Computed values

With r2SCAN+rVV10, we obtain for V2MoSe6 (space group P-6m2, No. 187) (-1% axial strain in the [11-20] direction) a cell volume per atom of 21.1 Å³ per atom. With PBEsol+D3(BJ), we obtain for In2PAs (space group P-4m2) (remark: without LO-TO splitting) an ω_max(Γ) of 311 cm-1. With GGA-PBEsol, we obtain for MnFe3Ge4 (space group R3, No. 146) (fixed MnFe3Si4 cell) a density of states within about 0.2 eV of the Fermi energy of 0.900 states/eV per atom, a spin polarization near the Fermi level of -12.27 % and a maximum site-projected spin moment of 0.522 Bohr magnetons. With GGA-PBEsol, we obtain for FeMn2S4 (space group C2/m, No. 12) a cell volume per atom of 12.7 Å³ per atom. With LDA+SOC, we obtain for V2Pd3Au3 (space group Fmmm, No. 69) a total magnetic moment per atom of 0.64 μ_B/atom. With r²SCAN, we obtain for RhSn2 (space group Fddd, No. 70) a density of states within about 0.4 eV of the Fermi energy of 0.421 states/eV per atom. Experiment gives unstrained SiC (15R, R3m) a band gap of 3.05 eV (indirect, exciton gap). Calculations on 15R-SiC (space group R3m, No. 160) (-0.8% axial strain in the [1-100] direction) with HSE yield a calculated band gap of 2.78 eV. Measurements on S (native sulfur, Fddd) find a band gap of 2.6 eV (approximate). Calculations on cyclododecasulfur (S) with GW (G0W0 from r2SCAN) yield a calculated band gap of 3.65 eV. Calculations on SnC2O4 (space group C2/c, No. 15) with LDA yield a calculated band gap of 2.39 eV. Calculations on HfSiTe (space group P4/nmm, No. 129) (fixed HfSiSe cell) with GGA-PBEsol yield an average nearest-neighbour interatomic distance of 2.668 Å and a ⟨d⟩ from the Te site to its 4 NNs of 2.781 Å. Calculations on NaAu3HfTe4 (space group P-43m) with HSE yield a CBM effective mass of 0.17 m0. Calculations on ordered As2Te1.5S1.5 (space group Cm, No. 8) with HSE06+D3(BJ) yield a calculated band gap of 1.18 eV. With r²SCAN, we obtain for Fe2Rh5Pt (space group I4/mmm) a calculated band gap of 0.00 eV. Calculations on rock-salt CrC (under biaxial strain of -2% in the (001) plane) with r²SCAN yield a density of states within about 0.2 eV of the Fermi energy of 0.378 states/eV per atom and a mean Fermi speed of 3.224 10⁵ m/s. With LDA, we obtain for IrIn2BiO8 (space group Cmmm, No. 65) a total magnetic moment per atom of 0.10 μ_B/atom. With SevenNet-0 (machine-learned potential), we obtain for Ru2BiO6 (space group P-31m) a frequency of the lowest Γ-point optical mode (negative values denote imaginary frequencies) of 95.66 cm-1.